Simulation summary

crystal, symmetry, case, theory, remark, result
monoclinic Cs3RbAs4O8, "Pm, monoclinic", -, GGA-PBEsol, doubtful, hole mass (harmonic mean over directions) 4.835 m_e
HgSbSeS2, -, two-dimensional structure, GGA-PBEsol, -, hole mass (harmonic mean over directions) 0.472 m_e; energy of mixing from HgSbS3 and HgSbSe3 as such sheets 5.998 meV/atom
monoclinic PbSb2O3S3, "Cm, monoclinic", -, r²SCAN, -, hole mass (harmonic mean over directions) 1.252 m_e
orthorhombic SnSiO4, "Pmn2_1, orthorhombic", -, PBEsol+D3(BJ), -, hole mass (harmonic mean over directions) 1.893 m_e
orthorhombic Rb2SnBr3Cl3, "Fmm2, orthorhombic", -, r2SCAN+D3(BJ)-ATM, doubtful, hole mass (harmonic mean over directions) 1.060 m_e
orthorhombic Y3AlO6, "Cmc2_1, orthorhombic", -, GGA-PBEsol, doubtful, hole mass (harmonic mean over directions) 1.685 m_e
rhombohedral SnGe4STe4, "R3m, rhombohedral", -, WC, -, hole mass (harmonic mean over directions) 0.088 m_e
cubic Ga3BAs4, "P-43m, cubic", -, DFT-LDA, -, hole mass (harmonic mean over directions) 0.163 m_e; energy of mixing from BAs and GaAs in the F-43m structure 112.9 meV/atom
monoclinic W2SSe3, "P2/m, monoclinic", "two-dimensional structure, 2L", GLLB-SC, doubtful, hole mass (harmonic mean over directions) 0.443 m_e
W3MoSe4Te3S, Pm, -, r2SCAN+rVV10, -, hole mass (harmonic mean over directions) 1.018 m_e
Ga2Al3P2As3, Cm, -, DFT-LDA, -, hole mass (harmonic mean over directions) 0.218 m_e
hexagonal Ge3Sn3P6N2, "P-6, hexagonal", -, GGA-PBE, -, hole mass (harmonic mean over directions) 0.251 m_e
calcite-type zinc(II) carbonate, -, -, PBE+D3(BJ), -, hole mass (harmonic mean over directions) 1.688 m_e
BaSrHf2O6, I-42m, -, GGA-PBE, doubtful, hole mass (harmonic mean over directions) 2.198 m_e
rhombohedral InGaSSe, "R3m, rhombohedral", "two-dimensional structure, 2L", r2SCAN+D3(BJ), doubtful, hole mass (harmonic mean over directions) 3.447 m_e
monoclinic aluminum trichloride (AlCl3), "C2/m, monoclinic", "two-dimensional structure, 2L", r2SCAN+D4, -, hole mass (harmonic mean over directions) 1.834 m_e
Rb2CaHfSe4, C2/m, -, GGA-PBEsol, -, hole mass (harmonic mean over directions) 0.408 m_e; shear modulus (Hill average) 23.93 GPa; Young's modulus (Hill average) 59.61 GPa
MoSSe, P63mc, -, PBE+D3(BJ), -, hole mass (harmonic mean over directions) 0.793 m_e
YTaBr2Cl6, P1, -, DFT-LDA, doubtful, hole mass (harmonic mean over directions) 2.172 m_e
In3Al3P3Sb2As, P31m, -, LAK, -, hole mass (harmonic mean over directions) 0.219 m_e
Sc8AlGaN10, R-3m, -, r²SCAN, -, hole mass (harmonic mean over directions) 0.553 m_e
MoSeTe, R3m, "sheet, 2 layers", r²SCAN, -, hole mass (harmonic mean over directions) 1.611 m_e
WSSe, P-3m1, -, DFT-LDA, -, hole mass (harmonic mean over directions) 0.760 m_e
orthorhombic chromium(III) oxide chloride (CrOCl), "Pmmn, orthorhombic", -, r²SCAN, -, hole mass (harmonic mean over directions) 1.091 m_e; largest spin moment on one atom 2.910 μB
trigonal Mg2Cd4SSe5, "P3m1, trigonal", -, PBE+D3(BJ), -, hole mass (harmonic mean over directions) 0.326 m_e
tetragonal lead(IV) fluoride (PbF4), "I4/mmm, tetragonal", -, r2SCAN+rVV10, doubtful, hole mass (harmonic mean over directions) 3.575 m_e
Ga5PAs4, R3m, -, DFT-LDA, -, hole mass (harmonic mean over directions) 0.076 m_e
NaLiNb2Br12, Pc, "sheet, 1 layer", PBE+D3(BJ), -, hole mass (harmonic mean over directions) 1.444 m_e
monoclinic Sc3Al2N5, "C2/m, monoclinic", -, GGA-PBEsol, -, hole mass (harmonic mean over directions) 0.420 m_e
SnGeF4, C2221, -, GGA-PBE, -, hole mass (harmonic mean over directions) 1.480 m_e; shear modulus (Hill average) 6.04 GPa; Young's modulus (Hill average) 14.41 GPa; highest zone-centre vibration of the computed cell 469.3 cm⁻¹; energy of mixing from SnF2 and GeF2 in the P41212 structure -0.334 meV/atom; Poisson's ratio (Hill average) 0.192
WMoS2Te2, Cm, -, rev-vdW-DF2, -, hole mass (harmonic mean over directions) 1.539 m_e
tetragonal SnGeS4, "I4_1/a, tetragonal", -, rev-vdW-DF2, doubtful, hole mass (harmonic mean over directions) 1.525 m_e